| formula | space group | case | functional | remark | result | experimental value |
|---|---|---|---|---|---|---|
| ZrRuAu2 intermetallic | P4/mmm, No. 123 | - | GGA-PBEsol | - | θD^el 308.6 K | - |
| FrRuCl2F4 | P-1 | - | r²SCAN | not the ground state | V/N 23 Å³ per atom | - |
| cubic ZrN | - | biaxially strained by +1.6% in the (110) plane, cell otherwise fixed | GGA-PBEsol | - | electrical resistivity at 300 K 13 micro-ohm cm | unstrained ZrN (NaCl type, Fm-3m): resistivity = 13.6 μΩ cm (298 K) |
| ordered Si0.5Ge0.5 | P-6m2, No. 187 | - | r²SCAN | - | theoretical minimum direct energy gap 0.820 eV | - |